Simulation summary

According to DFT-LDA, a two-dimensional structure of O$_2$PbSn (in-plane strain: +1.6%, biaxial) has a hole mass (harmonic mean over directions) of 3.697 m_e. According to DFT (r2SCAN), monoclinic ordered In$_{0.5}$Sc$_{0.25}$Al$_{0.25}$N (space group Cm) (-1% strain applied along the [100] axis) has a hole mass (harmonic mean over directions) of 1.284 m_e, an energy relative to the unstrained cell of 0.826 meV/atom and a uniaxial stress, positive in tension of -1.788 GPa. At the DFT (PBE) level, γ-N$_4$Si$_3$ (under biaxial strain of +2.4% in the (001) plane) shows a hole mass (harmonic mean over directions) of 0.772 m_e. At the optB88-vdW level, InScAsCl (space group R3m) (on the lattice of InGaAsCl) (remark: doubtful) shows a hole mass (harmonic mean over directions) of 2.217 m_e. At the vdW-DF-cx level, orthorhombic HfO$_8$Sn$_3$ (space group Pmm2) (keeping the HfZr$_3$O$_8$ lattice) (remark: doubtful) shows a hole mass (harmonic mean over directions) of 1.957 m_e. At the DFT (PBEsol) level, trigonal AlIn$_5$N$_6$ (space group P31m) (remark: doubtful: the gap is so narrow that the bands may be inverted) shows a hole mass (harmonic mean over directions) of 0.130 m_e. At the DFT (PBE) level, tetragonal Li$_2$O$_7$PbTa$_2$ (space group I4/mmm) shows a hole mass (harmonic mean over directions) of 1.116 m_e. According to DFT (r2SCAN), trigonal GeSi$_2$ (space group P3m1) (uniaxial ε_[0001] = +2%, ε$_⊥$ = 0) has a hole mass (harmonic mean over directions) of 0.174 m_e, an energy relative to the unstrained cell of 4.909 meV/atom and a uniaxial stress, positive in tension of 3.705 GPa. According to AM05, huanzalaite (MgO$_4$W) (under biaxial strain of +1.6% in the (100) plane) (remark: doubtful) has a hole mass (harmonic mean over directions) of 3.785 m_e. At the DFT (PBE) level, trigonal B$_3$NP$_2$ (space group P3m1) shows a hole mass (harmonic mean over directions) of 0.358 m_e. Experimentally, unstrained O2Ti (anatase, I41/amd) has a hole mass of 0.8 m_e (298 K). According to DFT (r2SCAN), tetragonal O$_2$Ti (space group P4$_2$/nmc) (keeping the HfO$_2$ lattice) (remark: doubtful) has a hole mass (harmonic mean over directions) of 1.236 m_e. According to PBE+D3(BJ), tetragonal F$_4$Pb (space group I4/mmm) (at 2 gigapascals) (remark: doubtful) has a hole mass (harmonic mean over directions) of 3.603 m_e. At the DFT (PBEsol) level, trigonal AgBr$_2$Na (space group P3m1) shows a hole mass (harmonic mean over directions) of 0.993 m_e. According to DFT-LDA, monoclinic CGe$_7$Si$_8$ (space group C2) (+1.5% equibiaxial strain in (001), other strain components zero) has a hole mass (harmonic mean over directions) of 0.192 m_e. According to DFT (PBEsol), rhombohedral AlLaO$_3$ (space group R-3c) (+2.25% strain applied along the [11-20] axis) (remark: doubtful) has a hole mass (harmonic mean over directions) of 1.047 m_e. At the DFT (r2SCAN) level, tetragonal CaHf$_2$O$_6$Pb (space group P4/mmm) (remark: doubtful) shows a hole mass (harmonic mean over directions) of 0.539 m_e.